Within RPBE on r²SCAN geometries, vacancy-assisted Mn migration in tantalum heminitride (Ta$_{2}$N) [P$\bar{3}$1m] (occupying the Ta lattice site, associated with a missing Ta atom) (remark: not checked against measurements; activation energies built on it missed their lab check) is found to have an E$_{m}$ in the (001) plane of 3.07 eV, an upper bound on the barrier to 3D long-range migration, E$_{m}$ of 3.48 eV and a peak energy of the highest impurity–vacancy exchange step, measured from the most strongly bound impurity–vacancy pair of 1.81 eV.

Al on Si's site next to a vacancy of N in beta-Si3N4 [P63/m] (charge -1, spin 1/2, on the N site with 3 Si at a mean 1.73 Å, about Cs symmetry, nucleus: Si with 3 N at 1.76 to 1.78 Å, with the most spin) was studied in PBEsol on HSE06 geometries (remark: the isotropic part lacks core polarization), where its isotropic part of the ²⁹Si hyperfine tensor equals -683 MHz and its axial spin-dipolar term b of the ²⁹Si A-tensor (A∥ = a$_{iso}$ + 2b) equals -30.1 MHz.

Within one-shot HSE06 on r²SCAN+rVV10 orbitals and geometries, a free-standing (11-20) film of 10 cation layers cut from wurtzite (P63mc) ZnO (with 1 × (3 O replaced by 2 N) on each face per 29 Å² cell) (remark: this method missed its lab check; the k-mesh can miss a band edge) is found to have an ionisation energy from the bulk band edge (mean of both faces) of 6.51 eV.

Within PBE0-D3(BJ)//ωB97X-D3(BJ), gaseous CHF2CHF2 (name: 1,1,2,2-tetrafluoroethane) (remark: not checked against measurements; the ion is at best metastable) is found to have an adiabatic electron affinity (optimised anion fragmented but still loosely held together) of -0.44 eV and a vertical electron detachment energy of the weakly bound anionic fragment complex of 4.20 eV.